crystal & case & functional & integrated spin magnetization in the atom's Voronoi volume [electrons] & local p-channel spin population (PAW-sphere projection) [electrons] & d-orbital spin population in the atom's PAW sphere [electrons] \\
\hline
4H-silicon carbide & defect pair of Si on the C site and substitutional vanadium on the Si site, 4H polytype, charge -1, spin 1, on the quasi-cubic site of C and the quasi-cubic site of Si, about C3v symmetry, nucleus: Si with 4 C at 1.89 to 1.91 Å, 4.33 Å from the atom with the most spin & HSE06 hybrid DFT & 0.003 & -0.002 & 0.002 \\